DFT results

- CrIr$_{3}$ in Pm$\bar{3}$m, No. 221, +1.5% uniaxial strain along [111]: r²SCAN+SOC magnetization M 0.35 μB/atom
- CoPdPt$_{2}$ in P4/mmm, No. 123, spins up-up-down-down: DFT-LDA magnetization M 0.00 μB/atom
- Mn$_{3}$Pd$_{5}$ in P4/mmm, No. 123, spins ferromagnetic: r2SCAN meta-GGA magnetization M 1.76 μB/atom
- Co$_{2}$GePdSi$_{2}$ in P4/mmm, No. 123: PBEsol+SOC magnetization M 0.18 μB/atom
- CoFe$_{5}$Ni$_{3}$Pt in P4mm, No. 99, +1.6% biaxial strain in the (001) plane: PBEsol+SOC magnetization M 1.72 μB/atom
- Fe7Mn in Cmmm: DFT (PBEsol) magnetization M 1.95 μB/atom
- Fe$_{7}$Re$_{4}$RhSi$_{4}$ in P$\bar{4}$3m, No. 215: MS-PBEl magnetization M 0.65 μB/atom
- V2SSe3 in Pmn21, +3% biaxial strain in the (001) plane: HSE06 hybrid DFT magnetization M 0.39 μB/atom
- Co$_{2}$O$_{5}$Y$_{2}$ in P4$_{2}$/m, No. 84: HSE12s magnetization M 0.22 μB/atom
- FeGaPt$_{2}$ in I4/mmm, No. 139, -2% uniaxial strain along [001]: r2SCAN meta-GGA magnetization M 0.86 μB/atom
- Co$_{5}$Ni$_{5}$Pd$_{2}$ in C2/m, No. 12: r2SCAN meta-GGA magnetization M 1.14 μB/atom
- Cs$_{3}$O$_{4}$Rh in I4/mmm, No. 139: PBEsol+SOC magnetization M 0.25 μB/atom
- Heusler AlCo$_{2}$Nb, at 4 GPa: DFT-LDA magnetization M 0.42 μB/atom; vs experimental value: AlCo2Nb (Fm-3m) at ambient pressure: saturation moment per atom 0.338 μB (at 4.2 or 5 K)
- FeGePt$_{2}$ in Fm$\bar{3}$m, No. 225: DFT-LDA magnetization M 0.73 μB/atom
- CuMnZn$_{6}$ in P4/mmm, No. 123, +3% biaxial strain in the (001) plane: OFR2 magnetization M 0.39 μB/atom
- Pt$_{2}$S$_{2}$Se$_{4}$V in P$\bar{3}$m1, No. 164, spins ferromagnetic: LDA (VWN) magnetization M 0.15 μB/atom
- UCoP2 in P4/nmm, +1% uniaxial strain along [001]: HSE06 hybrid DFT magnetization M 0.74 μB/atom
- Al$_{2}$C$_{2}$FeV$_{3}$ in P3m1, No. 156, +2% biaxial strain in the (0001) plane: DFT (PBEsol) magnetization M 0.22 μB/atom
- Ag$_{2}$Cs$_{2}$MgMnS$_{4}$ in C222, No. 21: DFT (PBEsol) magnetization M 0.50 μB/atom
- C$_{12}$H$_{20}$CoN$_{2}$O$_{12}$ in C2/m, No. 12, at 0.5 GPa: optB88-vdW magnetization M 0.06 μB/atom
- MnCo2Ge in Fm-3m, +3% biaxial strain in the (001) plane: HSE06 hybrid DFT magnetization M 1.57 μB/atom; vs experimental value: unstrained MnCo2Ge (L2_1, Fm-3m): saturation moment per atom 1.21 μB
- MoTe$_{4}$V$_{2}$ in C2/m, No. 12: r2SCAN meta-GGA (remark: doubtful) magnetization M 0.35 μB/atom
- NpSn3 in Pm-3m, +4.5% biaxial strain in the (001) plane: HSE06 hybrid DFT magnetization M 0.00 μB/atom
- Co$_{2}$O$_{3}$Sr in Cmmm, No. 65, +2.25% shear strain between [001] and [010]: HSE06 hybrid DFT (remark: doubtful) magnetization M 0.33 μB/atom
- Ir$_{4}$Mn$_{5}$ in I4/mmm, No. 139, at 12 GPa: vdW-DF-cx (remark: not the ground state) magnetization M 0.14 μB/atom
- orthorhombic chromium(II) iodide: PBEsol+SOC magnetization M 1.33 μB/atom
- Fe2Ga2Se5 in P-3m1, on the lattice of Fe2Ga2S5: PBEsol+SOC magnetization M 0.65 μB/atom
- CrMo$_{2}$O$_{8}$ in P$\bar{3}$m1, No. 164: r²SCAN+rVV10 magnetization M 0.18 μB/atom
- Fe$_{2}$NbS$_{9}$Sr$_{3}$ in P$\bar{3}$m1, No. 164: r2SCAN meta-GGA magnetization M 0.56 μB/atom
- H$_{6}$MnRb$_{3}$ in Fm$\bar{3}$m, No. 225: BLYP magnetization M 0.20 μB/atom
- Ag$_{6}$Au$_{2}$Mn in P$\bar{1}$, No. 2, +2% uniaxial strain along [100], other dimensions held: v2-sregTM magnetization M 0.48 μB/atom
- CrMg$_{5}$Ni$_{2}$O$_{8}$ in P4/mmm, No. 123: DFT (PBEsol) magnetization M 0.41 μB/atom